- CH₃C(CH₂)CH₃* → CH₃C(CH₂)CH₂* + H* on the Si-terminated tetragonal WSi₂(112) surface: harmonic transition-state theory on optB88-vdW//rev-vdW-DF2 (remark: the same calculation in rev-vdW-DF2 missed its lab check on barriers) base-10 logarithm of the forward reaction rate constant in s⁻¹ at 200 °C 8.2, base-10 logarithm of the forward reaction rate constant in s⁻¹ at 300 °C 9.2, base-10 logarithm of the forward reaction rate constant in s⁻¹ at 400 °C 9.9, common logarithm of the rate constant of the back reaction in s⁻¹ per site, at 300 °C and unit coverages 5.5, log10 of the reactive sticking coefficient at 300 °C 0.0
- AlCl₃(ads) → AlCl₂(ads) + Cl(ads) on NiAl(110) with mixed Al/Ni termination: harmonic transition-state theory on RPBE//rev-vdW-DF2 base-10 logarithm of the forward reaction rate constant in s⁻¹ at 200 °C 7.9, base-10 logarithm of the forward reaction rate constant in s⁻¹ at 300 °C 8.7, base-10 logarithm of the forward reaction rate constant in s⁻¹ at 400 °C 9.3, common logarithm of the rate constant of the back reaction in s⁻¹ per site, at 300 °C and unit coverages 11.3, log10 of the reactive sticking coefficient at 300 °C -1.3
- dissociation step *Zn(C₂H₅)F → *ZnF + *C₂H₅ on the (111) facet of Ir: harmonic transition-state theory on RPBE//rev-vdW-DF2 base-10 logarithm of the forward reaction rate constant in s⁻¹ at 200 °C 6.0, base-10 logarithm of the forward reaction rate constant in s⁻¹ at 300 °C 7.0, base-10 logarithm of the forward reaction rate constant in s⁻¹ at 400 °C 7.8, common logarithm of the rate constant of the back reaction in s⁻¹ per site, at 300 °C and unit coverages 1.0, log10 of the reactive sticking coefficient at 300 °C -5.8
- reaction Ru(cymene)(chd)* → Ru(cyclo[C(CH(CH3)2)CHCHC(CH2)CHCH])(chd)* + H* on Ru(0001) precovered with 10.1 H per nm², 1.59 nm² cell, chd: 1,3-cyclohexadiene, cymene: p-cymene: harmonic transition-state theory on RPBE//rev-vdW-DF2 (remark: the search may have missed a lower arrangement of the layer; may be too fast, as any rise to the separated fragments isn't counted; the reactant is unbound in this method, so this means little) base-10 logarithm of the forward reaction rate constant in s⁻¹ at 200 °C 10.5, base-10 logarithm of the forward reaction rate constant in s⁻¹ at 300 °C 10.9, base-10 logarithm of the forward reaction rate constant in s⁻¹ at 400 °C 11.3
- the reaction BF3* → BF2* + F* on Rh(111): harmonic transition-state theory on optB88-vdW//rev-vdW-DF2 (remark: the same calculation in rev-vdW-DF2 missed its lab check on barriers) base-10 logarithm of the forward reaction rate constant in s⁻¹ at 200 °C 0.7, base-10 logarithm of the forward reaction rate constant in s⁻¹ at 300 °C 2.6, base-10 logarithm of the forward reaction rate constant in s⁻¹ at 400 °C 3.9, common logarithm of the rate constant of the back reaction in s⁻¹ per site, at 300 °C and unit coverages 11.2, log10 of the reactive sticking coefficient at 300 °C -9.7
- CH₂OH(ads) → CHOH(ads) + H(ads) on Ti₅Si₃(0001) with mixed Si/Ti termination: harmonic transition-state theory on r²SCAN+rVV10//rev-vdW-DF2 (remark: the same calculation in rev-vdW-DF2 missed its lab check on barriers; run without spin, with rev-vdW-DF2's change with spin added; the program warned about an electronic state; the barrier may be too low, as DFT didn't follow the whole path) base-10 logarithm of the forward reaction rate constant in s⁻¹ at 200 °C 3.0, base-10 logarithm of the forward reaction rate constant in s⁻¹ at 300 °C 4.8, base-10 logarithm of the forward reaction rate constant in s⁻¹ at 400 °C 6.1, common logarithm of the rate constant of the back reaction in s⁻¹ per site, at 300 °C and unit coverages -2.8
- reaction Ni(CH2CHCH2)(Cp)* + H* → Ni(CH2CHCH2)* + CpH* on Ni-terminated δ-Ni2Si(100) (axes b < a < c): harmonic transition-state theory on RPBE//rev-vdW-DF2 log10 of the forward rate constant in site⁻¹ s⁻¹ at 200 °C and unit coverages 5.6, log10 of the forward rate constant in site⁻¹ s⁻¹ at 300 °C and unit coverages 6.8, log10 of the forward rate constant in site⁻¹ s⁻¹ at 400 °C and unit coverages 7.7, common logarithm of the rate constant of the back reaction in s⁻¹ per site, at 300 °C and unit coverages 2.0
- MoCl₃(ads) → MoCl₂(ads) + Cl(ads) on Si-terminated Mo₅Si₃(110): harmonic transition-state theory on optB88-vdW//rev-vdW-DF2 (remark: the same calculation in rev-vdW-DF2 missed its lab check on barriers) base-10 logarithm of the forward reaction rate constant in s⁻¹ at 200 °C 5.3, base-10 logarithm of the forward reaction rate constant in s⁻¹ at 300 °C 6.5, base-10 logarithm of the forward reaction rate constant in s⁻¹ at 400 °C 7.4, common logarithm of the rate constant of the back reaction in s⁻¹ per site, at 300 °C and unit coverages 5.2
- reaction Al(acac)(CH3)2* → Al(CH3)2* + acac* on Mo(111), acac: acetylacetonate: harmonic transition-state theory on optB88-vdW//rev-vdW-DF2 (remark: the same calculation in rev-vdW-DF2 missed its lab check on barriers; the barrier may be far too high, as the path may not begin at the reactant's lowest pose) base-10 logarithm of the forward reaction rate constant in s⁻¹ at 200 °C 8.1, base-10 logarithm of the forward reaction rate constant in s⁻¹ at 300 °C 8.9, base-10 logarithm of the forward reaction rate constant in s⁻¹ at 400 °C 9.5, common logarithm of the rate constant of the back reaction in s⁻¹ per site, at 300 °C and unit coverages 6.2, log10 of the reactive sticking coefficient at 300 °C 0.0
- reaction MoF* + H* → Mo* + HF* on Si-terminated hexagonal MoSi2(10-11): harmonic transition-state theory on rev-vdW-DF2 (remark: this method missed its lab check on barriers; the saddle is only one stage's, and another may be higher; DFT didn't follow the whole path) log10 of the forward rate constant in site⁻¹ s⁻¹ at 200 °C and unit coverages -8.7, log10 of the forward rate constant in site⁻¹ s⁻¹ at 300 °C and unit coverages -4.6, log10 of the forward rate constant in site⁻¹ s⁻¹ at 400 °C and unit coverages -1.8, common logarithm of the rate constant of the back reaction in s⁻¹ per site, at 300 °C and unit coverages 12.1
- reaction Ta(N(CH3)2)3* → Ta(N(CH3)2)2* + N(CH3)2* on N-terminated ε-TaN(10-11): harmonic transition-state theory on r²SCAN+rVV10//rev-vdW-DF2 (remark: the same calculation in rev-vdW-DF2 missed its lab check on barriers) base-10 logarithm of the forward reaction rate constant in s⁻¹ at 200 °C 6.1, base-10 logarithm of the forward reaction rate constant in s⁻¹ at 300 °C 7.3, base-10 logarithm of the forward reaction rate constant in s⁻¹ at 400 °C 8.1, common logarithm of the rate constant of the back reaction in s⁻¹ per site, at 300 °C and unit coverages 1.3
- reaction AlH(Cp)* → AlH* + (Cp)* on Al-terminated γ-TiAl(110): harmonic transition-state theory on rev-vdW-DF2 (remark: this method missed its lab check on barriers) base-10 logarithm of the forward reaction rate constant in s⁻¹ at 200 °C 7.6, base-10 logarithm of the forward reaction rate constant in s⁻¹ at 300 °C 8.5, base-10 logarithm of the forward reaction rate constant in s⁻¹ at 400 °C 9.1, common logarithm of the rate constant of the back reaction in s⁻¹ per site, at 300 °C and unit coverages 9.8
- the reaction Al(CH3CH(CH2)CH3)(acac)* → Al(acac)* + CH3CH(CH2)CH3* on Al/Ir-terminated IrAl(110), acac: acetylacetonate: harmonic transition-state theory on RPBE//rev-vdW-DF2 base-10 logarithm of the forward reaction rate constant in s⁻¹ at 200 °C 13.0, base-10 logarithm of the forward reaction rate constant in s⁻¹ at 300 °C 13.1, base-10 logarithm of the forward reaction rate constant in s⁻¹ at 400 °C 13.1, common logarithm of the rate constant of the back reaction in s⁻¹ per site, at 300 °C and unit coverages 3.8
- reaction SiF* + H* → HF* + Si* on Si/Ti-terminated C54-TiSi2(131) (axes a < b < c): harmonic transition-state theory on optB88-vdW//rev-vdW-DF2 (remark: the same calculation in rev-vdW-DF2 missed its lab check on barriers; only an estimate, as no saddle converged) log10 of the forward rate constant in site⁻¹ s⁻¹ at 200 °C and unit coverages 5.7, log10 of the forward rate constant in site⁻¹ s⁻¹ at 300 °C and unit coverages 6.9, log10 of the forward rate constant in site⁻¹ s⁻¹ at 400 °C and unit coverages 7.7, common logarithm of the rate constant of the back reaction in s⁻¹ per site, at 300 °C and unit coverages 11.9
- the reaction CH2N* → CH2* + N* on Co(0001): harmonic transition-state theory on rev-vdW-DF2 (remark: this method missed its lab check on barriers) base-10 logarithm of the forward reaction rate constant in s⁻¹ at 200 °C -0.4, base-10 logarithm of the forward reaction rate constant in s⁻¹ at 300 °C 2.0, base-10 logarithm of the forward reaction rate constant in s⁻¹ at 400 °C 3.6, common logarithm of the rate constant of the back reaction in s⁻¹ per site, at 300 °C and unit coverages 2.2
- H-transfer step from adsorbed CH₃CHCH₃ to the W(110) surface, CH₃CHCH₃* → CH₃CCH₃* + H*: harmonic transition-state theory on optB88-vdW//rev-vdW-DF2 (remark: the same calculation in rev-vdW-DF2 missed its lab check on barriers) base-10 logarithm of the forward reaction rate constant in s⁻¹ at 200 °C 8.5, base-10 logarithm of the forward reaction rate constant in s⁻¹ at 300 °C 9.3, base-10 logarithm of the forward reaction rate constant in s⁻¹ at 400 °C 9.8, common logarithm of the rate constant of the back reaction in s⁻¹ per site, at 300 °C and unit coverages 5.8
- the reaction Al(CH3)2F* → Al(CH3)2* + F* on Al-terminated RuAl(100): harmonic transition-state theory on r²SCAN+rVV10//rev-vdW-DF2 (remark: the same calculation in rev-vdW-DF2 missed its lab check on barriers) base-10 logarithm of the forward reaction rate constant in s⁻¹ at 200 °C 0.7, base-10 logarithm of the forward reaction rate constant in s⁻¹ at 300 °C 2.9, base-10 logarithm of the forward reaction rate constant in s⁻¹ at 400 °C 4.5, common logarithm of the rate constant of the back reaction in s⁻¹ per site, at 300 °C and unit coverages 10.5, log10 of the reactive sticking coefficient at 300 °C 0.0
- CH₂N(ads) → HCN(ads) + H(ads) on RhAl(110) with mixed Al/Rh termination: harmonic transition-state theory on rev-vdW-DF2 (remark: this method missed its lab check on barriers) base-10 logarithm of the forward reaction rate constant in s⁻¹ at 200 °C 3.0, base-10 logarithm of the forward reaction rate constant in s⁻¹ at 300 °C 4.8, base-10 logarithm of the forward reaction rate constant in s⁻¹ at 400 °C 6.1, common logarithm of the rate constant of the back reaction in s⁻¹ per site, at 300 °C and unit coverages 5.0
- the reaction Si2Cl6* → 2 SiCl3* on Si-terminated TaSi2(10-12): harmonic transition-state theory on RPBE//rev-vdW-DF2 (remark: a lower path, on which other bonds change too, may exist; DFT didn't follow the whole path; the reactant is unbound in this method, so this means little) base-10 logarithm of the forward reaction rate constant in s⁻¹ at 200 °C -0.5, base-10 logarithm of the forward reaction rate constant in s⁻¹ at 300 °C 1.8, base-10 logarithm of the forward reaction rate constant in s⁻¹ at 400 °C 3.4
- the reaction Al(C2H5)3F* + TiF3* → Al(C2H5)2F* + Ti(C2H5)F3* on Al-terminated Al3Ti(110): harmonic transition-state theory on r²SCAN+rVV10//rev-vdW-DF2 (remark: the same calculation in rev-vdW-DF2 missed its lab check on barriers; may include the slab's own magnetism; no saddle was found on the path) log10 of the forward rate constant in site⁻¹ s⁻¹ at 200 °C and unit coverages 10.3, log10 of the forward rate constant in site⁻¹ s⁻¹ at 300 °C and unit coverages 10.7, log10 of the forward rate constant in site⁻¹ s⁻¹ at 400 °C and unit coverages 11.0
- surface reaction CCCHCHO(ads) + O(ads) → CCCHCO(ads) + OH(ads) on Cu(111): harmonic transition-state theory on RPBE//rev-vdW-DF2 log10 of the forward rate constant in site⁻¹ s⁻¹ at 200 °C and unit coverages -2.3, log10 of the forward rate constant in site⁻¹ s⁻¹ at 300 °C and unit coverages 0.3, log10 of the forward rate constant in site⁻¹ s⁻¹ at 400 °C and unit coverages 2.2, common logarithm of the rate constant of the back reaction in s⁻¹ per site, at 300 °C and unit coverages 3.1
- CH₃NC(CH₂)N(ads) → CH₂NC(CH₂)N(ads) + H(ads) on Si-terminated NiSi₂(111): harmonic transition-state theory on rev-vdW-DF2 (remark: this method missed its lab check on barriers) base-10 logarithm of the forward reaction rate constant in s⁻¹ at 200 °C 1.5, base-10 logarithm of the forward reaction rate constant in s⁻¹ at 300 °C 3.6, base-10 logarithm of the forward reaction rate constant in s⁻¹ at 400 °C 5.0, common logarithm of the rate constant of the back reaction in s⁻¹ per site, at 300 °C and unit coverages 7.8
- conversion of Mo(NH)F₃* and H* to Mo(NH)F₂* and HF* on the mixed Mo–N termination of β-Mo₂N(001): harmonic transition-state theory on RPBE//rev-vdW-DF2 log10 of the forward rate constant in site⁻¹ s⁻¹ at 200 °C and unit coverages -9.7, log10 of the forward rate constant in site⁻¹ s⁻¹ at 300 °C and unit coverages -5.6, log10 of the forward rate constant in site⁻¹ s⁻¹ at 400 °C and unit coverages -2.6, common logarithm of the rate constant of the back reaction in s⁻¹ per site, at 300 °C and unit coverages 7.1